{"formula": "KAg2IBr8", "sg": "P-1, no. 2", "xc": "r2SCAN+rVV10", "sizes of spin moments (with spin-orbit coupling, Ag) [μB]": 0.25}
{"formula": "Ni2InSn", "sg": "Pmm2", "xc": "r2SCAN", "volume [Å³ per atom]": 17}
{"formula": "KMnNpCl6", "sg": "P-31c, no. 163", "xc": "r2SCAN+U+rVV10", "sizes of spin moments (with spin-orbit coupling, Mn) [μB]": 4.49, "sizes of spin moments (with spin-orbit coupling, Np) [μB]": 3.55}
{"formula": "Ag4SCl2", "sg": "P2_1/m, no. 11", "xc": "HSE06", "computed least direct gap [eV]": 2.04, "computed band gap with spin-orbit coupling [eV]": 1.62}
{"formula": "RbCuFe2Br8", "sg": "C2/m, no. 12", "xc": "r2SCAN+U+rVV10", "distance to the next valence band of its spin [eV]": 0.05}
{"formula": "Sr4N2ClF", "sg": "R-3m, no. 166", "xc": "HSE06", "computed least direct gap [eV]": 2.86, "computed band gap with spin-orbit coupling [eV]": 2.72}
{"formula": "MgGaON", "sg": "Pca2_1, no. 29", "xc": "HSE06", "computed least direct gap [eV]": 3.45, "computed band gap with spin-orbit coupling [eV]": 3.43}
{"formula": "BiIn3Se6", "sg": "P21/m", "xc": "r2SCAN+rVV10", "bulk over shear modulus": 1.91, "longitudinal sound speed [km/s]": 2.94, "transverse sound speed [km/s]": 1.64, "mean sound speed [km/s]": 1.82, "Debye temperature [K]": 181, "minimum lattice thermal conductivity [W/(m K)]": 0.39}